First-principles data

Formula; Space group; Method; Formation energy [eV per atom]
LaRh₂Be₃; P6/mmm; DFT-LDA; -0.4